At the r2SCAN meta-GGA level, Sn substituting for Sb (site 3 of 5) in Ga4Al2AsSb5 (P3m1) (1 in 20) shows an a of 4.298 Å, a length of lattice vector c of 21.05 Å, a mean distance between the dopant and its 4 nearest neighbours of 2.631 Å and a relative change in volume per atom of 0.005 %.
According to HSEsol, Ti3Ge (Pm-3n) has a density of states N(E) averaged over approximately EF ± 0.4 eV of 1.046 states/eV per atom.
According to vdW-DF2, Ru_Nb in barium metaniobate (Pbam) (1 in 8) (remark: doubtful: it includes the strain energy of another functional's geometry) has a substitution energy of 7.24 eV.
At the r2SCAN meta-GGA level, V_Cu^0 in Mn2CuGe (P4/mmm) (32-atom cell) shows a density of states N(E) averaged over approximately EF ± 0.4 eV of 0.648 states/eV per atom, a degree of spin polarisation around EF of -33.72 %, a net spin magnetic moment per cell of 52.46 μ_B and a largest on-site spin moment of 3.432 μ_B.